When bulk Si (Fd-3m) containing Mn_Si defects at a site fraction of 1.56% (7.7×10²⁰ cm⁻³) (ordered neutral dopants, r2SCAN lattice parameters of the pristine host, site symmetry -43m, spin-orbit coupling neglected) is calculated with TASK on r²SCAN geometries (remark: not checked against measurements; its carriers are neither clearly free nor bound; the valence band edge is ill-defined), the calculated mean energy of the majority-spin Mn d level in the gap (above the valence band edge) is 0.15 eV, the calculated bottom of the majority-spin Mn d level in the gap (above the valence band edge) is -0.09 eV, the calculated top of the majority-spin Mn d level in the gap (above the valence band edge) is 0.47 eV, the filling of the majority-spin Mn d level in the gap is 66 % and the share on Mn of the majority-spin Mn d level in the gap is 28 %.